We ran PBEsol on the (100) surface of MgPt2In [I4/mmm] (10.4 Å thick layer) and found that its surface energy is 1.36 J/m².